Simulation summary

Ba2FeNbO6 (Pmm2) / TPSS (remark: not the ground state) / net magnetization 0.4 Bohr magnetons per atom
tetragonal Ru2ZnGe (P4/mmm), (1 1 0) face, 6.3 Å thin film / vdW-DF-cx / workfunction 4.9 eV
trigonal ordered SnSe0.5S1.5 (P-3m1), sheet, N = 2 layers / vdW-DF-cx / CBM depth below vacuum 5.3 eV
hexagonal ScMnSi (P-62m), As replacing Si (AsSi) (next to 3 Mn and 6 Sc), 11.1% As substitution / PBE / near-Fermi-level density of states (DOS, window half-width ≈ 0.4 eV) 0.557 states/eV per atom / spin polarization around the Fermi energy -20.71 % / net spin magnetization integrated over the cell 18.82 μB / maximum spin magnetic moment on a single atom 2.557 μB
GaAl2BSb4 (P3m1) / PBEsol / near-Fermi-level density of states (DOS, window half-width ≈ 0.4 eV) 0.079 states/eV per atom
monoclinic ordered Hf0.5Ti0.5O2 (P21), neutral O vacancy (VO) (site 3 of 4), 24-atom supercell / PBE / average outward breathing displacement of the defect's nearest neighbours 0.033 Å / largest displacement of a host atom 0.173 Å
monoclinic CdZn3SeSTe2 (Cm), Br replacing S (BrS), substituted fraction x = 1/4 / r²SCAN / substitution energy E_sub 1.3 eV
orthorhombic Cu2WS2Se2 (Fmm2) / PBE+D3(BJ) / cell parameter a 7.622 Å / b-axis lattice constant 7.815 Å / length of lattice vector c 10.18 Å / crystal density 5.841 g/cc / mean nearest-neighbour distance 2.298 Å / mean interlayer spacing ⟨d⟩ 5.087 Å
NiCuAl2 (P4/mmm), (110) surface, 8.2 Å film / PBE / near-Fermi-level density of states (DOS, window half-width ≈ 0.2 eV) 0.366 states/eV per atom
InGaS2 (R3m), sheet, 3 layers / vdW-DF (remark: doubtful) / CBM depth below vacuum 5.0 eV
Pb2SSe (Pmn21), (100) surface, 6.4 Å film / LDA / CBM depth below vacuum 4.2 eV
monoclinic LaBO3, (0 1 0) face, 7.7 Å thin film / r²SCAN / VBM depth below vacuum 6.5 eV